First-principles data

reaction Co(iPr-amd)2* → Co(CH3CH(CH2)NC(CH3)NCH(CH3)CH3)(iPr-amd)* + H* on Co/Si-terminated CoSi(100) precovered with 5.1 Cl per nm², 1.56 nm² cell, iPr-amd: N,N'-diisopropylacetamidinate / rev-vdW-DF2 (remark: this method missed its lab check on clean surfaces' barriers; the surface itself rearranges; the layer rearranges into a higher form than its reference, and a lower one may exist) / E_TS − E(gas-phase reactant) -0.38 eV
monoclinic ZrO2, Al–vacancy complex (Al(Zr)–V(O)), charge +2, spin 1/2, on the O site with 3 Zr at a mean 2.09 Å, about C1 symmetry, nucleus: Zr with 7 O at 2.04 to 2.28 Å, 4.73 Å from the atom with the most spin / r2SCAN on HSE06 geometries (remark: the isotropic part lacks core polarization; in a test radical the isotropic part was over 25% off the all-electron value) / anisotropic component (A∥ − A_iso)/2 of the ⁹¹Zr hyperfine tensor -1.41 MHz
wurtzite GaN containing 33.3 at.% gadolinium relative to total cations, (0001) film, -3% biaxial strain, Ga32Gd16N48 SQS cell, homogeneous polarization switching via the h-BN-like structure / r2SCAN+rVV10 (remark: 4f levels left out) / V/N_cation at the transition state 27.63 Å3 / c/a ratio at the saddle point 1.772 / calculated E_g (at the transition state) 1.17 eV
solid Fe(C8H10O4)(CO)3 (C8H10O4 has SMILES C=C(C(=C)C(=O)OC)C(=O)OC), crystal of discrete molecules packed in P21/c, 4 f.u. in the primitive cell / rev-vdW-DF2 (remark: this method missed its lab check on differences between like compounds; melting and decomposition are ignored; this method overstates metal-organics' vapor pressures, on average over tenfold; this functional's sublimation energies depend on the pseudopotentials) / log10 of the vapor pressure in Pa at 25 °C -1.5 / log10 of the vapor pressure in Pa at 50 °C 0.0 / log10 of the vapor pressure in Pa at 100 °C 2.3 / log10 of the vapor pressure in Pa at 150 °C 4.1 / temperature at which the vapour pressure of the solid reaches 1 Torr 369 K
diamond-cubic Ge (space group Fd-3m), S on Ge's site next to interstitial O, at the measured lattice, charge +1, spin 1/2, about C1 symmetry, nucleus: Ge with 4 Ge at 2.43 to 2.45 Å, 2.43 Å from the atom with the most spin / r2SCAN on HSE06 geometries / integrated spin magnetization in the atom's Voronoi volume 0.035 electrons
hydroxylated MgO(111), with 13.1 bridging OH per nm², after replacing 1.1 OH per nm² by Br, reaction OH(surface) + HBr(g) → Br(surface) + H2O(g), 0.92 nm² cell / RPBE//r2SCAN+rVV10 (remark: not checked against measurements) / ΔE_r averaged over coverage from 0 to this value -0.30 eV
gaseous FeCpEt(CO)2, name: dicarbonyl(cyclopentadienyl)(ethyl)iron / r2SCAN-D4//ωB97X-D3(BJ) (remark: not checked against measurements) / vertical ionization potential 7.64 eV / first adiabatic ionization energy 7.37 eV / vertical detachment energy of the anion 0.97 eV
MoO2F2* → MoOF2* + O* on Mo(110) already carrying 3.6 × 10¹⁴ C2H5/cm², 1.12 nm² surface supercell / harmonic transition-state theory on r2SCAN+rVV10//rev-vdW-DF2 (remark: the same calculation in rev-vdW-DF2 missed its lab check on clean surfaces' barriers; the layer rearranges into a higher form than its reference, and a lower one may exist; may be too fast, as any rise to the separated fragments isn't counted) / log10(k_1/s⁻¹), forward step, T = 200 °C 10.2 / log10(k_1/s⁻¹), forward step, T = 300 °C 10.7 / log10(k_1/s⁻¹), forward step, T = 400 °C 11.0 / log10(reaction probability per collision from the gas) at 300 °C, site blocking by the layer ignored 0.0
4L GaSe (AbbA/BaaB/AbbA/BaaB), stacking written from the bottom layer up, anion sites capitalized / LDA (remark: not checked against measurements) / interlayer spacing between layers 1 and 2 from the bottom (nearest atomic planes) 3.141 Å / interlayer spacing between layers 2 and 3 from the bottom (nearest atomic planes) 3.140 Å / interlayer spacing between layers 3 and 4 from the bottom (nearest atomic planes) 3.141 Å
α-Al2O3 (space group R-3c), Hf on Al's site next to interstitial H, charge +1, spin 1/2, about C1 symmetry, nucleus: Al with 6 O at 1.89 to 1.93 Å and 1 H at 1.93 Å, 1.93 Å from the atom with the most spin / r2SCAN on HSE06 geometries (remark: this charge is never the stable one) / aluminum-27 nuclear quadrupole coupling eQV_zz/h 0.58 MHz / integrated spin magnetization in the atom's Voronoi volume -0.004 electrons
the reaction Co(CO)3(NO)(g) + 2 SiH2I2(g) → CoSi2(s) + 3 CO(g) + NO(g) + 4 HI(g) / ωB97M(2) with measured sublimation enthalpies and rev-vdW-DF2's formation energy of the solid (remark: the same calculation in ωB97M-V missed its lab check) / ΔH_298K for the reaction 5.11 eV
rutile (TiO2), Pt-for-Ti substitution, charge +1, spin 1/2, about C1 symmetry, nucleus: Pt with 6 O at 1.90 to 1.99 Å, part of the defect, 1.9 Å from the atom with the most spin / DD-PBE0 on HSE06 geometries (remark: transition-metal guests' couplings missed their lab check; the orbital term is left out, and may be large) / anisotropic ¹⁹⁵Pt hyperfine coupling constant b (A∥ = a + 2b) -152 MHz
wurtzite GaN, As–Be complex (As(N)–Be(i)), charge +2, Cs symmetry, local vibrational mode: the 2nd highest of 7 / PBEsol at r2SCAN's lattice (remark: may lie within the host's longitudinal optical band) / harmonic wavenumber 748 cm-1
gas-phase dissociative ionization e⁻ + S(OEt)2 → S(OEt)⁺ + OEt + 2 e⁻ / CCSD(T)//ωB97X-D3(BJ) (remark: not checked against measurements; a structure keeps a stray imaginary mode) / thermochemical threshold at 0 K 11.45 eV
oxygen vacancy with an added hydrogen atom near the interface of monoclinic HfO2(001) deposited on amorphous SiO2, 0.2 Å from interface 1 in m-HfO2 / TASK (remark: one site in one model; a metastable level in HSE06; the defect moves or rebonds away from this site; includes a wider rearrangement of the stack; its depth differs with its charge; the same calculation in HSE06 missed its lab check) / Fermi level above the monoclinic HfO2 VBM at which charge states +1 and 0 have equal formation energy 4.75 eV / Fermi level above the monoclinic HfO2 VBM at which charge states 0 and -1 have equal formation energy 4.25 eV
Ir_Al defect in the topmost plane of the Al-terminated (100) surface of NiAl / r2SCAN+rVV10 on rescaled rev-vdW-DF2 geometries (remark: the same calculation in rev-vdW-DF2 missed its lab check on pure metals) / energy of segregation from the corresponding site 5.7 Å deep to this site (negative if favorable) -1.44 eV
gaseous IrO3, name: iridium trioxide / binary-encounter-Bethe (BEB) theory on Hartree-Fock orbitals with an ωB97M-V threshold (remark: not checked against measurements; its ionization threshold is unsure) / electron-impact TICS at 12 eV 0.0336 Å²
C-type Y2O3, Al–F complex (Al(Y)–F(O)), charge -1, C1 symmetry, atom: the defect's F, with 3 Y and 1 O as neighbours / r2SCAN (remark: the structure may be metastable in r2SCAN) / on-site force constant along the stiffest axis (all other atoms fixed) 11.1 eV/Å² / middle eigenvalue of the on-site force-constant matrix with all other atoms held fixed 5.02 eV/Å² / self-force constant along the softest principal axis with the rest of the lattice frozen 2.26 eV/Å²
indium zinc oxide (amorphous, 1 In per 2 Zn), In atom (bonded to 5 O; 3.20 Å from the defect) at an O vacancy holding one H (charge +1; as H on metal; the missing O was bonded to 5 Zn; nearest metals Zn at 1.9 Å, Zn at 2.0 Å, Zn at 2.1 Å, Zn at 2.4 Å and Zn at 2.5 Å) / r2SCAN (remark: such values missed their lab check, which had only other elements; a learned potential made the glass) / ¹¹⁵In NQCC (C_Q) -164 MHz / quadrupole asymmetry parameter η 0.64
Y,Gd-codoped polar orthorhombic (Pca2_1) ZrO2 with Y on 3.12% and Gd on 3.12% of the cation sites and compensating vacancies on 1.56% of the O sites, zero external stress, random alloy modelled by one Zr30YGdO63 SQS / LDA (remark: not checked against measurements) / a 5.223 Å / unit-cell parameter b 5.032 Å / cell length c 5.061 Å
second transition state in the aqueous cleavage of the Si-H bond of Si(SiH3)(SnH3)(OH)-H (a cluster model of SiGeSn) by F⁻, 3 further explicit waters, etchant at 1 mol/L, associative path; at this point: Si-H breaks and 3 H transfers / ωB97M-V/SMD//B3LYP-D4 / Wiberg bond order (WBO) of the silicon–hydrogen bond to the leaving group 0.19 / intrinsic atomic orbital partial charge on the central silicon atom 1.01 e / IAO charge on the leaving H -0.29 e
amorphous HfAl2O5, one N2 molecule, at one cell's bottleneck, in a ring of 4 Al, 1 Hf and 5 O atoms, centred 1.92 Å from the nearest atom of the undisturbed glass, closest contact N to Hf 2.29 Å / PBE0-D3(BJ) on r2SCAN+rVV10 geometries (remark: not checked against measurements; a learned potential made the glass; for the intact gas, which may also react with the glass) / energy barrier for permeation from the gas phase to the highest saddle point on the most favourable path through the glass 4.34 eV
CH3O(ads) → HCHO(ads) + H(ads) on Al/Cu-terminated θ-CuAl2(101) / optB88-vdW//rev-vdW-DF2 (remark: not checked against measurements) / ΔE_rxn (species adsorbed separately) 0.68 eV
amorphous InGaZnO4 with 6.9 OH per nm², Ti atom (in C4H13N2OTi; bonded to O and 2 N, and to 2 O of the surface) of the adsorbed product of the step O-Ti(NMe2)3* + H2O → O-Ti(NMe2)2(OH)* + HNMe2 (earlier: Ti(NMe2)4 binds at O-H and loses NMe2 as HNMe2), coverage 0.86 per nm² / r2SCAN ΔSCF on r2SCAN+rVV10 geometries (remark: its lab check passed, but had no case like this; one small patch, and a learned potential made the glass; the surface is metastable, as it has a lower form; its calibration, in a metal, may not carry over; the product may have lower forms; less sure for a transition metal in a compound) / BE(Ti 2p3/2) relative to E_vac of the surface prior to adsorption (single-line experimental calibration) 461.48 eV